{"formula": "Pb2BiInS5", "sg": "Cmc21", "xc": "optB88-vdW", "calculated lowest direct band-gap energy E_dir [eV]": 1.664}
{"formula": "Ga₂ScAl₃N₄P₂", "sg": "Cm", "case": "+2% biaxial strain in (001), no Poisson relaxation", "xc": "DFT-HSE06", "calculated lowest direct band-gap energy E_dir [eV]": 0.739, "E_strain [meV atom⁻¹]": 10.12, "half-trace of the in-plane stress tensor (compression negative) [GPa]": 5.366}
{"formula": "LiAg₂PCl₆", "sg": "R3", "xc": "HSE06+D3", "calculated lowest direct band-gap energy E_dir [eV]": 4.450}
{"formula": "thallium hexafluoroantimonate", "sg": "R3̄", "xc": "PBEsol+SOC", "calculated lowest direct band-gap energy E_dir [eV]": 4.248}
{"formula": "GaAlPAs", "sg": "Pmm2", "case": "biaxial ε∥ = -2%, (001) plane", "xc": "GW (G₀W₀@r2SCAN)", "calculated lowest direct band-gap energy E_dir [eV]": 2.285}
{"formula": "chlorotrifluoromethane", "sg": "Cmc2₁", "case": "external pressure of 1 GPa", "xc": "HSE06+D3", "calculated lowest direct band-gap energy E_dir [eV]": 8.766}
{"formula": "C₂N₂O₆S₂", "sg": "C2/c", "case": "external pressure of 3 GPa", "xc": "RS-DDH", "calculated lowest direct band-gap energy E_dir [eV]": 6.877}
{"formula": "CaAl₂Bi₂", "sg": "P6₃/mmc", "xc": "HSE12", "calculated lowest direct band-gap energy E_dir [eV]": 0.286}
{"formula": "SbGaS2Se", "sg": "Cm", "xc": "HSE12", "calculated lowest direct band-gap energy E_dir [eV]": 2.049}
{"formula": "Pb₂Cd₂S₃Te", "sg": "Amm2", "xc": "HSE12", "calculated lowest direct band-gap energy E_dir [eV]": 1.888}
{"formula": "SnPt3S8", "sg": "C2/m", "case": "+1.2% biaxial strain in the (100) plane", "xc": "PBE0", "calculated lowest direct band-gap energy E_dir [eV]": 2.388}
{"formula": "LiNbS₃", "sg": "R3̄", "xc": "DFT-HSE06", "calculated lowest direct band-gap energy E_dir [eV]": 1.978}
{"formula": "C₁₀H₁₈", "sg": "P2₁/c", "case": "external pressure of 1.5 GPa", "xc": "SCC-DFTB+LJ (tight binding)", "calculated lowest direct band-gap energy E_dir [eV]": 11.80}
{"formula": "C₁₀H₁₄O₄Pt", "sg": "P1̄", "case": "biaxial ε∥ = +0.5%, (001) plane", "xc": "r2SCAN+rVV10", "calculated lowest direct band-gap energy E_dir [eV]": 2.713}
{"formula": "AuCuIn₂Se₂Te₂", "sg": "C2", "case": "in the AgCuIn₂Se₂Te₂ lattice", "xc": "DFT-HSE06", "calculated lowest direct band-gap energy E_dir [eV]": 0.260}
{"formula": "Mn₂HfTeO₈", "sg": "Cmmm", "case": "AFM, alternating (001) planes", "xc": "ωB97X", "calculated lowest direct band-gap energy E_dir [eV]": 8.134, "largest atomic spin magnetic moment [Bohr magnetons]": 3.734}